r2SCAN+rVV10 run on GeTeS4 [P1] finished: formation energy = -0.15 eV/atom
r2SCAN meta-GGA run on In3O4 [C2/c] finished: formation energy = -1.71 eV/atom
r2SCAN+U run on AgF6FeRb [Cccm] finished: formation energy = -2.31 eV/atom
r2SCAN meta-GGA run on N5PrWZn3 [P21] finished: formation energy = -0.59 eV/atom
r2SCAN+rVV10 run on P3Re2RuZn2 [P2/m] finished: formation energy = -0.31 eV/atom
r2SCAN meta-GGA run on O5Sc2Zn2 [P21/c] finished: formation energy = -2.83 eV/atom
r2SCAN+rVV10 run on Ba2GeSe2Te2 [P21/m] finished: formation energy = -1.45 eV/atom
r2SCAN meta-GGA run on CaN8Na3W4 [R3m] finished: formation energy = -0.66 eV/atom
r2SCAN meta-GGA run on Au2FePd [P4/mmm] finished: formation energy = -0.02 eV/atom
r2SCAN meta-GGA run on KS6Sb3 [C2/c] finished: formation energy = -0.47 eV/atom
r2SCAN+rVV10 run on AuGe2RhS6 [Pc] finished: formation energy = -0.39 eV/atom
r2SCAN+U run on AuHfTiO5 [P2/m] finished: formation energy = -2.69 eV/atom
r2SCAN+U run on O4TiV [Cmmm] finished: formation energy = -2.86 eV/atom
r2SCAN+rVV10 run on C2CeCsO6 [C2/c] finished: formation energy = -2.32 eV/atom
r2SCAN meta-GGA run on α-Cr, NM calculation finished: formation energy = 0.26 eV/atom
r2SCAN meta-GGA run on IrO3Ru [R32] finished: formation energy = -0.70 eV/atom
DFT (PBEsol) run on FeBe3H4 [P-43m] finished: formation energy = 0.00 eV/atom
r2SCAN meta-GGA run on AuFeSi2 [R-3m] finished: formation energy = 0.06 eV/atom
r2SCAN+rVV10 run on Br2CdCl3 [P-1] finished: formation energy = -0.70 eV/atom
r2SCAN+rVV10 run on At4CsRb2Tl [R-3m] finished: formation energy = -1.28 eV/atom
r2SCAN+rVV10 run on NiTe5Zn3 [Pm], NM calculation finished: formation energy = -0.37 eV/atom
r2SCAN+U+rVV10 run on high-temperature clinopyroxene CrLiO6Si2 finished: formation energy = -2.84 eV/atom
r2SCAN+U run on Ca2O4V [Cmce] finished: formation energy = -3.04 eV/atom
HSE06+D3 run on C28H30O2N8Se8S4 [P-1] finished: formation energy = 0.04 eV/atom
r2SCAN+U run on CsFeO4Si [F-43m] finished: formation energy = -2.41 eV/atom
r2SCAN meta-GGA run on Ba3Cu2O5 [P4/mmm] finished: formation energy = -1.89 eV/atom
HSE06 hybrid DFT run on IrMg3O6 [Ia-3] finished: formation energy = -1.85 eV/atom
r2SCAN+rVV10 run on GePbTe2 [R3m] finished: formation energy = -0.23 eV/atom
r2SCAN meta-GGA run on BaCNi [P21/m] finished: formation energy = 0.05 eV/atom
r2SCAN+U run on marokite-type Mn3O4 finished: formation energy = -2.02 eV/atom [measured: Mn3O4 (I41/amd): formation enthalpy = -1387.8 kJ/mol (298 K)]
r2SCAN meta-GGA run on BaLaO2 [P2/m] finished: formation energy = -2.89 eV/atom
r2SCAN meta-GGA run on As4Ba3CuLa [P4/mmm] finished: formation energy = -1.03 eV/atom